defect chalcopyrite zinc gallium selenide (I-4) / DFT-HSE06 / calculated band gap: 2.52 eV [observed: band gap 2.2 eV (defect chalcopyrite, 298 K, approximate)]
In3GaSn (P21/m) / DFT-r2SCAN / reflectance (450 nm): 86 % / reflectance (550 nm): 86 % / reflectance (633 nm): 86 % / reflectance (650 nm): 86 %
Ru₂Mo (C2/m) / DFT-r2SCAN / mean Bader charge (Mo): 0.65 e / mean Bader charge (Ru): -0.32 e
PtSO4 (Ibam) / r2SCAN+rVV10 shifted to the HSE06 gap / refractive index at 589 nm (along a): 2.01 / refractive index at 589 nm (along b): 1.84 / refractive index at 589 nm (along c): 2.03
TlVW2O8 (P-3m1) / r2SCAN+U / field gradient Vzz (W): 4.49 ×10²¹ V/m² / field gradient's asymmetry (W): 0.08
WY₂Ba₃O₉ (P-3m1) / DFT-r2SCAN / mean Bader basin volume (Ba): 23.7 Å³ / mean Bader basin volume (Y): 11.9 Å³ / mean Bader basin volume (W): 8.5 Å³ / mean Bader basin volume (O): 14.4 Å³
ZnPtTi (P-3m1) / DFT-r2SCAN / interband ε2 (0.5 eV): 64 / interband ε2 (0.75 eV): 72 / interband ε2 (1 eV): 49 / interband ε2 (1.25 eV): 33 / interband ε2 (1.5 eV): 32 / interband ε2 (2 eV): 24
aubertite (CuAl(SO₄)₂Cl·14H₂O) / r2SCAN+U+rVV10 / quadrupole coupling size (Al): 1.61 MHz / highest NQR line (Al): 0.451 MHz / field gradient Vzz (S): -0.50 ×10²¹ V/m² / field gradient's asymmetry (S): 0.97 / quadrupole coupling size (S): 0.835 MHz / highest NQR line (S): 0.479 MHz
CoRbSbCl₆ (P312) / r2SCAN+U+rVV10 / electron mass (in the ab plane): 19 m_e
ZnRuY (Pnma) / DFT-r2SCAN / states at the Fermi level: 0.55 per eV per atom
Ga₃MnY₂ (P6₃/mmc) / DFT-r2SCAN / nearest neighbours (Mn–Ga): 2.70 Å / nearest neighbours (Y–Ga): 3.10 Å
BiTaO4 (Pnc2) / DFT-r2SCAN / gap slope with pressure: -38.7 meV/GPa / calculated gap slope with log volume: 4.00 eV / hydrostatic bulk modulus: 103 GPa
cubic double perovskite IrYSr₂O₆ / DFT-r2SCAN / permittivity at 633 nm (ε1): 4.5 / permittivity at 633 nm (ε2): 0.25
silver(II) fluoride (Cmce) / r2SCAN+rVV10 / electron density of states mass: 8.6 m_e / effective density of conduction states at 300 K: 6.4e+20 per cm³ / distance to the next conduction band of its spin: 4.18 eV / hole mass: 3.2 m_e / hole density of states mass: 5.5 m_e / effective density of valence states at 300 K: 3.3e+20 per cm³
GaPt₇Ge₂ (I4/mmm) / DFT-r2SCAN / electrons per atom (filled shells, Pt 5d): 9.0 / band centre from the Fermi level (filled shells, Pt 5d): -3.51 eV / electrons per atom (filled shells, Ga 4s): 1.2 / band centre from the Fermi level (filled shells, Ga 4s): -7.39 eV / electrons per atom (filled shells, Ga 4p): 2.1 / band centre from the Fermi level (filled shells, Ga 4p): -4.80 eV
Mo₃Sr₄O₁₀ (Immm) / r2SCAN+U / electrons per atom (filled shells, Mo 4d): 3.9 / band centre from the Fermi level (filled shells, Mo 4d): -4.46 eV / electrons per atom (filled shells, O 2p): 5.1 / band centre from the Fermi level (filled shells, O 2p): -4.41 eV